Calculated properties

Σ37 (750)[001] symmetric tilt grain boundary in bcc Ta | r²SCAN | shortest Ta-Ta distance: 2.61 Å